Calculated properties

1. Al(acac) adsorbed on Rh(211), acac: acetylacetonate: rev-vdW-DF2 (remark: this method missed its lab check) formation energy (against Al(s), CH4(g), H2O(g) and H2(g)) 0.66 eV
2. nitrogen substituting for oxygen in amorphous InGaZnO4 generated with a cooling rate of 3 K/ps, EF at CBM, vs. ½N2 and ½O2, original O-site coordination: 1 Ga (1.84 Å) + 2 In (2.06, 2.12 Å): DD-PBE0 (remark: a learned potential made the glass; not checked against measurements, and a related check on crystals missed; a single hole may be bound too weakly; one site in one model) formation energy (charge 0) 4.57 eV
3. iridium adatom on Ir(211) with preadsorbed fluorine at an areal density of 5.5 F atoms/nm², simulation cell of 1.09 nm² in the surface plane: rev-vdW-DF2 (remark: this method missed its lab check on clean surfaces; an adsorbed state may be short-lived) formation energy (against Ir(s)) 0.95 eV, change in adsorption energy from the clean surface (positive if weaker) 0.43 eV
4. O* on Mo(110) with 5.3 pre-adsorbed Br* per nm², simulation cell of 1.12 nm² in the surface plane: r2SCAN+rVV10//rev-vdW-DF2 (remark: the same calculation in rev-vdW-DF2 missed its lab check on clean surfaces) formation energy (against H2O(g) and H2(g)) -1.55 eV, change in adsorption energy from the clean surface (positive if weaker) 0.36 eV
5. C* on Ru(0001) with 5.9 pre-adsorbed N* per nm², simulation cell of 1.02 nm² in the surface plane: r2SCAN+rVV10//rev-vdW-DF2 (remark: the same calculation in rev-vdW-DF2 missed its lab check on clean surfaces) formation energy (against CH4(g) and H2(g)) 2.30 eV, change in adsorption energy from the clean surface (positive if weaker) 1.16 eV
6. O-site N dopant in amorphous InGaZnO (In/Ga/Zn = 1/1/2), O site with initial bond lengths O–Zn 1.96, 1.97, 2.12 Å and O–In 2.17 Å, Fermi level at the CBM, chemical potentials from ½N2 and ½O2: DD-PBE0 (remark: a learned potential made the glass; not checked against measurements, and a related check on crystals missed; a single hole may be bound too weakly; one site in one model) formation energy (charge 0) 4.56 eV
7. Co(0001) with adsorbed CH2C(O)O: r2SCAN+rVV10//rev-vdW-DF2 (remark: the same calculation in rev-vdW-DF2 missed its lab check) formation energy (against CH4(g), H2O(g) and H2(g)) 2.38 eV
8. SiClF adsorbed on Si-terminated NbSi2(10-12): optB88-vdW//rev-vdW-DF2 (remark: the same calculation in rev-vdW-DF2 missed its lab check) formation energy (against HF(g), SiH4(g), HCl(g) and H2(g)) -2.59 eV
9. holes self-trapped as a peroxide in the +2 charge state in amorphous gallium zinc oxide (Ga:Zn atomic ratio 1:1), on atoms within a few Å of an O site at the VBM, initial O–Zn bond lengths 1.90, 1.91 and 1.93 Å, EF at the CBM, relative to the pristine film: DD-PBE0 (remark: a learned potential made the glass; not checked against measurements, and a related check on crystals missed; one site in one model) formation energy (charge +2) 5.52 eV
10. Ti(N(CH3)2)Cp adsorbed on Al-terminated γ-TiAl(110): optB88-vdW//rev-vdW-DF2 (remark: the same calculation in rev-vdW-DF2 missed its lab check) formation energy (against Ti(s), CH4(g), NH3(g) and H2(g)) 4.43 eV
11. Cl on O's site in amorphous In-Ga-Zn oxide (In:Ga:Zn = 4:1:1), at an O site originally bonded to Ga at 2.07 Å, In at 2.18 Å, In at 2.19 Å, In at 2.20 Å, Fermi level at the conduction band minimum, against ½Cl2 and ½O2: r2SCAN (remark: a learned potential made the glass; not checked against measurements; one site in one model) formation energy (charge +1) 2.06 eV
12. near-interface oxygen vacancy in a-HfO2/a-In3GaZn2O8, 1.1 Å deep in a-HfO2 from interface 1, bonded to 2 Hf and 1 Zn, for EF at the valence band edge of a-In3GaZn2O8 and O2 molecules as the reservoir: r2SCAN (remark: one site in one model; not checked against measurements) formation energy (charge 0) 4.93 eV
13. CCC on Si-terminated Mo5Si3(110): optB88-vdW//rev-vdW-DF2 (remark: the same calculation in rev-vdW-DF2 missed its lab check) formation energy (against CH4(g) and H2(g)) 4.99 eV
14. an interstitial O2 molecule in amorphous In-Zn oxide (In:Zn = 1:2), at a site beside a void where it rests at charge -1 as a superoxide ion, with O bonded to Zn at 2.08 Å, Zn at 2.15 Å, Zn at 2.49 Å, and O bonded to In at 2.22 Å, In at 2.47 Å, Fermi level at the conduction band minimum, against O2 gas: r2SCAN (remark: a learned potential made the glass; not checked against measurements, and a related check on crystals missed; without dispersion; one site in one model) formation energy (charge -2) 0.32 eV
15. TiH(NH) on N/Ti-terminated TiN(100): optB88-vdW//rev-vdW-DF2 (remark: the same calculation in rev-vdW-DF2 missed its lab check) formation energy (against Ti(s), NH3(g) and H2(g)) -0.45 eV
16. CH3C(CH2)N on Al/Ni-terminated NiAl(110): rev-vdW-DF2 (remark: this method missed its lab check) formation energy (against CH4(g), NH3(g) and H2(g)) 2.68 eV